Simulation summary

[r2SCAN+rVV10] hydroxylated α-cristobalite SiO₂(101) (4.9 OH/nm², single silanols), etch step (*O)SiF3 + HF(g) + NH3(g) → *OH + NH3(g) + SiF4(g) (HF breaking the last Si-O back bond, with NH3 as the proton's relay), 1.63 nm² surface cell (remark: this method missed its lab check on barriers; a barrierless path may exist; a higher saddle may lie on the way; a lower path may exist; the saddle covers only a later part of the step): transition-state energy relative to the separated reactants = -1.16 eV
[HSE06-D3(BJ)//r2SCAN+rVV10] Si(100)-(2×1), with one H on each dimer atom, etch step (*Si)SiBr3 + Br(g) → *Si• + SiBr4(g) (Br• breaking the last Si-Si back bond; once the site has reacted with 2 HBr), 1.18 nm² cell (remark: this method missed its lab check on barriers; a barrierless path may exist; its electronic state is in doubt; semilocal DFT tends to lower or remove radicals' barriers; the path was followed in a higher electronic state; without the halogen atom's spin-orbit coupling): transition-state energy relative to the separated reactants = 0.47 eV
[r2SCAN+rVV10] NH₂/OH/NH-terminated a-Si₂N₂O (1.7, 3.4 and 3.4 groups/nm², respectively), etch step (*NH)2(*O)Si(OH) + HCl(g) → (*NH)2(*O)SiCl + H2O(g) (HCl replacing OH), Si site with initial bond lengths Si-O 1.62, 1.66 Å and Si-N 1.70, 1.73 Å, breaking the 1.62 Å bond, 1.18 nm² cell (remark: this method missed its lab check on barriers; its edge-sharing tetrahedra may be unusually reactive; one patch of a glass that a learned potential made; one site of one small amorphous model; the surface is metastable, as it has a lower form): transition-state energy relative to the separated reactants = 0.84 eV, Ea,rev (from adsorbed products) = 1.05 eV
[r2SCAN on r2SCAN+rVV10 geometries] vitreous HfSiO₄, reaction Hf-O + H2S → Hf-SH + H-O of one molecule with one Hf-O bond, attack at the Hf of one HfO6 unit, 2.06 Å bond taken as typical, leaving O shared by 3 Hf at 111° and 115° to this bond (remark: barely checked against measurements; a learned potential made the glass; other bonds change too; probably about 0.2 eV too low, to judge by coupled cluster on molecules; the search is unsure in glasses with a metal; the attacked bond doesn't fully break): transition-state energy relative to the gas-phase molecule and pristine glass = 1.88 eV, energy barrier relative to the most stable pre-reaction complex at the bond = 0.69 eV
[rev-vdW-DF2 on r2SCAN+rVV10 geometries] a-SiBCN containing 8 at.% H (Si₂₈B₂₄N₅₄C₈H₁₀ cell), reaction B-N + CH3OH → B-OCH3 + H-N of one molecule with one B-N bond, averaged over 3 representative bonds (remark: barely checked against measurements; the glass is a bond-switching model; this glass's gap and easiest reactions may be those of defects; probably about 0.2 eV too low, to judge by coupled cluster on molecules; many such bonds gave no path; at some sites the attacked bond doesn't fully break; at some sites the H passes by way of another atom): transition-state energy relative to the gas-phase molecule and pristine glass = 1.40 eV, energy barrier relative to the most stable pre-reaction complex at the bond = 2.09 eV
[r2SCAN on r2SCAN+rVV10 geometries] vitreous GeSe₂, reaction Ge-Se + HBr → Ge-Br + H-Se of one molecule with one Ge-Se bond, one bond chosen for product stability, 2.44 Å long, coordination 2 Se at the attacked Ge and 2 Ge at the leaving Se, angle at that Se 94° (remark: barely checked against measurements; a learned potential made the glass; probably about 0.2 eV too low, to judge by coupled cluster on molecules; leaves out any barrier to the bond's final parting): transition-state energy relative to the gas-phase molecule and pristine glass = 0.58 eV, energy barrier relative to the most stable pre-reaction complex at the bond = 0.37 eV
[rev-vdW-DF2 on r2SCAN+rVV10 geometries] vitreous GeS₂, reaction S-S + H2O → S-OH + H-S of one molecule with one S-S bond, lowest value found among bonds of this type (remark: barely checked against measurements; a learned potential made the glass; probably about 0.2 eV too low, to judge by coupled cluster on molecules): transition-state energy relative to the gas-phase molecule and pristine glass = 1.55 eV
[RPBE//r2SCAN+rVV10] β-Si3N4(0001) with 6.0 NH2 and 6.0 NH per nm², etch step (*N)2(*NH)Si(SH) + HF(g) + H2O(g) → (*N)2SiF(SH) + *NH2 + H2O(g) (HF breaking the Si-N back bond (to *NH), with H2O as the proton's relay), 1.50 nm² cell (remark: r2SCAN+rVV10 missed its lab check on barriers; a higher saddle may lie on the way; the path runs on past a lower adduct): transition-state energy relative to the separated reactants = 1.79 eV, reverse activation barrier measured from an intermediate state = 1.29 eV
[rev-vdW-DF2 on r2SCAN+rVV10 geometries] amorphous Si4O5N2, reaction Si-O + HBr → Si-Br + H-O of one molecule with one Si-O bond, mean over 3 typical bonds (remark: barely checked against measurements; a learned potential made the glass; probably about 0.2 eV too low, to judge by coupled cluster on molecules; at some sites the attacked bond doesn't fully break): transition-state energy relative to the gas-phase molecule and pristine glass = 2.19 eV, energy barrier relative to the most stable pre-reaction complex at the bond = 0.76 eV
[r2SCAN+rVV10] vitreous TiSi₂O₆, reaction Ti-O + NH3 → Ti-NH2 + H-O of one molecule with one Ti-O bond, lowest value found among bonds of this type (remark: barely checked against measurements; a learned potential made the glass; probably about 0.2 eV too low, to judge by coupled cluster on molecules; the search is unsure in glasses with a metal; a higher saddle may lie on the way): transition-state energy relative to the gas-phase molecule and pristine glass = 0.04 eV
[r2SCAN+rVV10] organosilicate glass (SiCOH) with one methyl group to each Si (modelled as Si22C22O33H66), reaction Si-CH3 + HBr → Si-Br + CH4 of one molecule with one Si-CH3 bond, at one 1.85 Å bond picked for a low transition state, with the attacked Si bonded to 2 O and 2 C, and the leaving C to 3 H and 1 Si at angles of 111°, 111° and 113° to the bond (remark: barely checked against measurements; the glass is a bond-switching model; probably about 0.2 eV too low, to judge by coupled cluster on molecules): transition-state energy relative to the gas-phase molecule and pristine glass = 0.98 eV, energy barrier relative to the most stable pre-reaction complex at the bond = 1.31 eV